DFT results

Compound & Space group & Case & Method & Result \\
\hline
SnGeO4 & Cmmm & +3% biaxial strain in the (010) plane & DFT-PBE & longest O–X distance (X = first-shell neighbor) 2.109 angstrom; ε$_⊥$ (normal to the (010) plane) -0.611 % \\
gallium aluminum oxide GaAlO$_3$ & Cm & uniaxial [010] strain of +1% & DFT-PBE & longest O–X distance (X = first-shell neighbor) 2.087 angstrom; mean transverse strain ε$_{trans}$ -0.245 % \\
novgorodovaite (CaCH$_2$O$_3$Cl) & - & biaxial ε$_∥$ = -2%, (001) plane & DFT-PBEsol & longest O–X distance (X = first-shell neighbor) 1.261 angstrom; ε$_⊥$ (normal to the (001) plane) 1.908 % \\
Ba2CdGeO5 & Pmm2 & at 3 GPa & DFT (r2SCAN) & longest O–X distance (X = first-shell neighbor) 2.171 angstrom; ΔV/V$_0$ -3.430 % \\